crystal; system; method; length of the new Al-O bond in the product [Å]
α-cristobalite SiO2(101) slab with 4.9 single Si–OH groups per square nanometer of surface; reaction O-H* + AlH3(NMe3) → O-AlH2(NMe3)* + H2 (first ligand exchange), in-plane supercell area of 1.63 nm²; r2SCAN+rVV10; 1.73